An O atom (bonded to 1 In, 2 Ga and 1 Zn; 3.45 Å from the defect) at an O vacancy holding two H (charge +2; as one H on metal and a hydroxyl; the missing O was bonded to 2 In, 1 Ga and 1 Zn; nearest metals Ga at 2.0 Å, In at 2.2 Å, Zn at 2.5 Å, In at 2.5 Å and Zn at 3.2 Å) in amorphous InGaZnO4 was studied in r2SCAN (remark: not checked against measurements; a learned potential made the glass; without the cell's charged background, about 0.2 eV higher per unit of positive charge; with the core hole its sign may differ), where its initial-state O 1s core-level binding energy shift relative to the O average in the defect-free film equals 0.31 eV and its initial-state contribution to the O 1s binding energy shift, referenced to the same atom with no defect present equals 0.43 eV.